Q: What does optB88-vdW//r2SCAN+rVV10 give for an inhibitor layer of (diethylamino)trimethylsilane (bound by SiMe3(NEt2) + H* → SiC3H9* + C4H11N) on methylated a-SiO₂ (SiOCH model) with 2.8 Si-CH₃ and 1.4 OH per nm² (lateral cell area: 1.45 nm²) (remark: r2SCAN+rVV10 missed its lab check on layers' densities and losses; another form might fill its gaps; one patch of a glass that a learned potential made; the slab may have a lower form)?
A: The saturation density of molecules, until sites are exhausted or further molecules bind over 0.5 eV more weakly than the first is 0.7 molecules per nm².

Q: What does PBEsol give for GdAlO₃ with the ilmenite structure (at zero stress) (remark: not checked against measurements; the ilmenite-type cell's phonons weren't tested)?
A: The energy difference ΔE relative to the perovskite structure is 1052.0 meV per formula unit.